Calculated properties

ZnAl$_{2}$GeN$_{4}$ (space group Pm)
functional: PBEsol
remark: without LO-TO splitting
top zone-centre optical mode: 798 cm⁻¹

CdLa$_{2}$SiO$_{6}$ (space group R$\bar{3}$)
functional: SevenNet-l3i5 (machine-learned potential)
remark: without LO-TO splitting
top zone-centre optical mode: 696 cm⁻¹

Ti2Ni (space group I4/mmm)
functional: PBEsol
remark: without LO-TO splitting
top zone-centre optical mode: 327 cm⁻¹

Fe3Co4Ga (space group P4/mmm)
functional: HSE06
remark: without LO-TO splitting
top zone-centre optical mode: 298 cm⁻¹

WRh$_{3}$ (space group P6$_{3}$/mmc)
functional: SevenNet-0 (machine-learned potential)
remark: without LO-TO splitting
top zone-centre optical mode: 210 cm⁻¹

Cd$_{3}$Zn$_{4}$Se$_{7}$ (space group R3m), +2% biaxial strain in the (0001) plane
functional: MACE-MPA-0+D3(BJ) (machine-learned potential)
remark: without LO-TO splitting
top zone-centre optical mode: 224 cm⁻¹

InAu2Sb (space group R-3m), +0.8% uniaxial strain along [1-100]
functional: PBEsol
remark: without LO-TO splitting
top zone-centre optical mode: 125 cm⁻¹

RbMgTlF4 (space group I4mm), +2.4% biaxial strain in the (001) plane
functional: r²SCAN+D4
remark: without LO-TO splitting
top zone-centre optical mode: 473 cm⁻¹

KRhO$_{2}$ (space group Fd$\bar{3}$m)
functional: PET-MAD-S 1.6 (machine-learned potential)
remark: without LO-TO splitting
top zone-centre optical mode: 553 cm⁻¹

Ru$_{3}$Zn (space group Pmmm)
functional: HISS
remark: without LO-TO splitting
top zone-centre optical mode: 299 cm⁻¹

In2Al3P4Sb (space group R3m), +1% biaxial strain in the (11-20) plane
functional: r2SCAN
remark: without LO-TO splitting
top zone-centre optical mode: 439 cm⁻¹

VSnS$_{2}$Se$_{2}$ (space group P$\bar{3}$m1)
functional: r²SCAN+rVV10
remark: without LO-TO splitting
top zone-centre optical mode: 373 cm⁻¹